crystal & symmetry & system & theory & remark & result \\
\hline
MoNbCN & C2/m & - & DFT-LDA & doubtful: it includes the strain energy of another functional's geometry & heat of formation -0.76 eV per atom \\
SrCa$_2$MoN$_4$ & Pmn2$_1$ & - & r2SCAN meta-GGA & - & heat of formation -1.20 eV per atom \\
K$_2$PdO$_2$ & Immm & - & PBEsol+DMFT & - & largest screened d-shell local moment in the paramagnetic phase 0.024 μ_B; max. instantaneous d moment 0.830 μ_B \\
Ta$_2$Se$_3$ & P2$_1$/m & +1.5% strain along the [100] axis, no transverse cell relaxation & optB88-vdW & - & average DOS within approximately ±0.2 eV of the Fermi level 0.437 states/eV per atom \\
RbAmO$_2$F$_2$ & R$\bar{3}$m & +2.25% equibiaxial strain in (11$\bar{2}$0), other strain components zero & DFT (PBEsol) & doubtful & average DOS within approximately ±0.2 eV of the Fermi level 0.936 states/eV per atom; spin polarization near E$_F$ 100 % \\
NaRuS$_2$ & P$\bar{3}$m1 & - & r2SCAN+SOC & - & theoretical energy band gap 0.00 eV \\
Na2Sc2As2O & I4/mmm & - & DFT-LDA & doubtful: it includes the strain energy of another functional's geometry & heat of formation -1.69 eV per atom \\
Sc$_3$SnN$_2$ & P6$_3$/mmc & pressure: 6 GPa & PET-MAD-S 1.6 (machine-learned potential) & - & cell volume per atom 14.2 Å3/atom \\